First-principles data

| Crystal | System | Theory | Remark | Result |
|---|---|---|---|---|
| the reaction SiH(CH3)3* → SiH(CH3)2* + CH3* on Mo(110) precovered with 4.5 N(CH3)2 per nm² | 1.12 nm² cell | optB88-vdW//rev-vdW-DF2 | the same calculation in rev-vdW-DF2 missed its lab check on clean surfaces' barriers; the layer rearranges into a higher form than its reference, and a lower one may exist; the barrier may be too low, as DFT didn't follow the whole path | forward barrier Ea,fwd, referenced to the adsorbed reactant 2.02 eV; transition-state energy relative to the gas-phase reactant 1.53 eV |
| reaction Cu(hfac)(cod)* → Cu(cyclo[CH2CH2CHCHCH2CHCHCH])(hfac)* + H* on Al/Cu-terminated θ-CuAl2(101) | cod: 1,5-cyclooctadiene, hfac: hexafluoroacetylacetonate | rev-vdW-DF2 | this method missed its lab check; it probably has a faster way to split; further bonds break past the saddle | forward barrier Ea,fwd, referenced to the adsorbed reactant 1.24 eV; transition-state energy relative to the gas-phase reactant -1.19 eV |
| reaction Ir(EtCp)(chd)* → Ir(cyclo[CH2CHCHCHCHCH])(EtCp)* + H* on Ir(211) precovered with 1.6 (EtCp) per nm² | 1.82 nm² cell, chd: 1,3-cyclohexadiene | rev-vdW-DF2 | this method missed its lab check on clean surfaces' barriers; an adsorbate's ring lies on the surface, and has nearly left its metal | forward barrier Ea,fwd, referenced to the adsorbed reactant 0.39 eV |
| SiH3SiHSiH3–H bond-breaking step Si3H8* → SiH3SiHSiH3* + H* on Si-terminated NiSi2(111) with 5.2 CH2CHCH2 nm⁻² preadsorbed | cell cross-section 1.15 nm^2 | r2SCAN+rVV10//rev-vdW-DF2 | the same calculation in rev-vdW-DF2 missed its lab check on clean surfaces' barriers; the surface itself rearranges; the layer has a lower arrangement that the search missed; the layer rearranges into a lower form than its reference; the search may have missed a lower arrangement of the layer; the barrier may be too low, as DFT didn't follow the whole path | forward barrier Ea,fwd, referenced to the adsorbed reactant 1.28 eV; transition-state energy relative to the separately adsorbed products 1.22 eV |
| surface reaction SiCl4* → SiCl3* + Cl* over CoSi(100) (Co/Si termination) at a Me-amd coverage of 3.2 per nm² | 1.56 nm² cell, Me-amd: N,N'-dimethylacetamidinate | RPBE//rev-vdW-DF2 | the layer has a lower arrangement that the search missed; the barrier may be too low, as DFT didn't follow the whole path; a lower path may have been missed | forward barrier Ea,fwd, referenced to the adsorbed reactant 1.58 eV |
| AlH(CH3)2* dissociation to Al(CH3)2* and H* on the Al/Ni-terminated NiAl(110) surface at a preadsorbed CH2CHCH2 coverage of 3.2 nm⁻² | cell cross-section 0.94 nm^2 | optB88-vdW//rev-vdW-DF2 | the same calculation in rev-vdW-DF2 missed its lab check on clean surfaces' barriers | forward barrier Ea,fwd, referenced to the adsorbed reactant 0.33 eV; transition-state energy relative to the gas-phase reactant -1.42 eV; ETS(covered) − ETS(clean), both relative to the gas phase 0.22 eV |
| reaction W((CH3)3CN)2(N(CH3)2)2* → W((CH3)3CN)(N(CH3)2)2* + (CH3)3CN* on W(110) | - | r2SCAN+rVV10//rev-vdW-DF2 | the same calculation in rev-vdW-DF2 missed its lab check | forward barrier Ea,fwd, referenced to the adsorbed reactant 0.48 eV; transition-state energy relative to the gas-phase reactant -4.71 eV |
| surface dissociation step TiI2* + * → TiI* + I* on Si/Ti-terminated Ti5Si3(0001) | - | rev-vdW-DF2 | this method missed its lab check | forward barrier Ea,fwd, referenced to the adsorbed reactant 0.05 eV |
| the reaction SiBrN(CH3)2* → N(CH3)2* + SiBr* on Si-terminated ZrSi2(021) (axes c < a < b) | - | RPBE//rev-vdW-DF2 | - | forward barrier Ea,fwd, referenced to the adsorbed reactant 0.58 eV |
| reaction Rh(MeCp)(chd)* → Rh(cyclo[C(CH2)CHCHCHCH])(chd)* + H* on Rh(211) | chd: 1,3-cyclohexadiene | optB88-vdW//rev-vdW-DF2 | the same calculation in rev-vdW-DF2 missed its lab check; an adsorbate's ring lies on the surface, and has nearly left its metal | forward barrier Ea,fwd, referenced to the adsorbed reactant 0.55 eV |
| reaction Al(N(CH3)2)2(iPr-amd)* → Al(N(CH3)2)(iPr-amd)* + N(CH3)2* on Al-terminated Ni2Al3(10-11) | iPr-amd: N,N'-diisopropylacetamidinate | RPBE//rev-vdW-DF2 | - | forward barrier Ea,fwd, referenced to the adsorbed reactant 0.35 eV; transition-state energy relative to the gas-phase reactant 0.12 eV |
| step N2H4* → NH2NH* + H* on TMM-precovered Ru(0001) (2.9 TMM/nm²) | 1.02 nm² cell, tmm: trimethylenemethane | r2SCAN+rVV10//rev-vdW-DF2 | the same calculation in rev-vdW-DF2 missed its lab check on clean surfaces' barriers | forward barrier Ea,fwd, referenced to the adsorbed reactant 0.77 eV; transition-state energy relative to the separately adsorbed products 1.41 eV; ETS(covered) − ETS(clean), both relative to the gas phase 0.85 eV |
| the reaction Mo(CO)* → Mo* + CO* on Mo/N-terminated β-Mo2N(001) | - | rev-vdW-DF2 | this method missed its lab check; an earlier saddle may be higher | forward barrier Ea,fwd, referenced to the adsorbed reactant 0.26 eV |
| reaction cyclo[CH(SiH3)CHCHCHCH]* → cyclo[CH(SiH2)CHCHCHCH]* + H* on Mo/Si-terminated tetragonal MoSi2(110) | - | rev-vdW-DF2 | this method missed its lab check; an earlier saddle may be higher | forward barrier Ea,fwd, referenced to the adsorbed reactant 0.23 eV; transition-state energy relative to the gas-phase reactant -2.23 eV |
| the reaction SiCl3F* → SiCl2F* + Cl* on Si/Ti-terminated C54-TiSi2(131) (axes a < b < c) | - | optB88-vdW//rev-vdW-DF2 | the same calculation in rev-vdW-DF2 missed its lab check | forward barrier Ea,fwd, referenced to the adsorbed reactant 0.26 eV; transition-state energy relative to the gas-phase reactant -0.59 eV |
| the reaction Al(N(CH3)2)2(MeCp)* → Al(N(CH3)2)2* + (MeCp)* on Al-terminated D023-ZrAl3(110) | - | rev-vdW-DF2 | this method missed its lab check | forward barrier Ea,fwd, referenced to the adsorbed reactant 0.47 eV; transition-state energy relative to the gas-phase reactant -2.63 eV |